Calculations on the band of the Hf-O stretch of OH bonded to Hf (mixed with the torsion of OH bonded to Hf; one mode per cell) at the reacting site before the step O-H* + SiMe2(NMe2)2 → O-SiMe2(NMe2)* + HNMe2 on hydroxylated monoclinic HfO2(-111) with terminal and bridging OH densities of 2.3 and 2.3 nm⁻² respectively (1.3 nm² surface cell) with r2SCAN+rVV10 (remark: not checked against measurements) yield an IR intensity per cell with the field normal to the surface of 2.7 km/mol. Calculations on the band of the antisymmetric deformation of SnH3 bonded to Si (2 modes per cell) at the reacting site after the step SnH4(g) → SnH3* + H* (at the two atoms of one dimer (bare Si and bare Si)) on Si(001)-2×1 surface without adsorbates (2.4 nm² surface cell) with DFT (PBEsol) (remark: not checked against measurements; the product may have lower forms; rough, from few k-points) yield a per-cell infrared absorption intensity summed over x and y in the surface plane of 120 km/mol. With r2SCAN+rVV10, we obtain for the band of the bend of OH bonded to Si (the highest in wavenumber of 4 such; one mode per cell) at the reacting site before the step O-H* + SiMe2(NMe2)2 → O-SiMe(NMe2)2* + CH4 on amorphous SiO2 with a surface OH density of 4.1 nm⁻² (1.5 nm² surface cell) (remark: not checked against measurements; one small patch, and a learned potential made the glass) an IR intensity per cell with the field normal to the surface of 29 km/mol. Calculations on the band of the bend of NH bonded to two Si (mixed with the Si-N stretch of NH2 bonded to Hf and Si; the 3rd highest in wavenumber of 4 such; one mode per cell) at the reacting site before the step N-HfCl3* + NH3 → N-HfCl2(NH2)* + HCl (earlier: HfCl4 binds at N-H and loses Cl as HCl) on β-Si3N4(0001) with 6.0 NH2 and 6.0 NH per nm² (1.5 nm² cell) with r2SCAN+rVV10 (remark: not checked against measurements; less sure, as it couples to atoms that were held) yield an IR intensity per cell with the field normal to the surface of 0.7 km/mol. Calculations on the band of the Al-O stretch of OH bonded to two Al and Hf (mixed with the skeletal bend at Al bonded to six O; motion of the slab's own bonds; one mode per cell) at the reacting site after the step O-H* + HfI4 → O-HfI3* + HI on (0001)-oriented α-Al2O3 with a hydroxylated surface (15.3 bridging OH sites/nm²) (1.4 nm² surface cell) with r2SCAN+rVV10 (remark: not checked against measurements; the product may have lower forms; less sure, as it couples to atoms that were held) yield an IR intensity per cell with the field normal to the surface of 35 km/mol. With r2SCAN+rVV10, we obtain for the band of the bend of GeH bonded to three Ge (2 modes per cell) at the reacting site before the step Ge-H* + HfCl4 → Ge-Cl* + HfHCl3 on (2×1)-reconstructed Ge(100) surface with each dimer atom capped by a single H (1.3 nm² surface cell) (remark: not checked against measurements; this method's intensities are noisy on Si and Ge, and weak ones by twofold or more) an IR intensity per cell with the field normal to the surface of 0.1 km/mol.